PbGeS3 (Cc) by r2SCAN+rVV10 => E<sub>form</sub> -0.49 eV/atom